Simulation summary

- α-cristobalite SiO2(101) with a single-silanol density of 4.9 nm⁻², band of the antisymmetric Si-C stretch of CH3 bonded to Si (mixed with the rock of CH3 bonded to Si; skeletal bend at Si bonded to two C, N and O; one mode per cell) at the reacting site after the step O-H* + SiMe3(NC4H8) → O-SiMe2(NC4H8)* + CH4, in-plane cell area of 1.6 nm²: PBEsol (remark: such values missed their lab check in r2SCAN+rVV10; the product may have lower forms) ω_harm 790 1/cm
- otherwise hydrogen-terminated Si(110) surface, gain peak (mostly the Si-H stretch of SiH bonded to three Si) in the infrared difference spectrum (after less before, reacting groups only, field normal to the surface, 20 cm-1 line width) of the step Cl* + H* → HCl(g) (at two top atoms that face each other across a trough (Ge-Cl and Ge-H)), in-plane cell area of 1.3 nm²: r2SCAN+rVV10 (remark: the product may have lower forms) ω_harm 2146 1/cm